First-principles data

| compound | space group | case | functional | calculated energy gap [eV] | experiment |
|---|---|---|---|---|---|
| Rh3Pt7 | C2/m | (100) surface plane, 20.6 Å film | SOGGA | 0.00 | - |
| germanium telluride | P2_12_12_1 | nanosheet, 2 layers | HSE06 | 1.24 | bulk GeTe (amorphous): optical gap 0.7 eV (amorphous) |
| MgLaPdAg | R3m | (11-20) surface plane, 9.3 Å film | r2SCAN | 0.00 | - |
| CsRbMgI4 | I4mm | - | HSE06 | 3.57 | - |
| Pd4AuSn | C2/m | (100) surface plane, 12.5 Å film | r²SCAN+SOC | 0.00 | - |
| RhAl6Ge2 | P-62m | (10-10) surface plane, 11.6 Å film | PBEsol | 0.00 | - |
| ZrSn2S2Se4 | C2/m | sheet, 2 layers | HISS | 1.30 | - |
| Ge3C | Imm2 | (010) surface plane, 11.8 Å film | r2SCAN | 0.00 | - |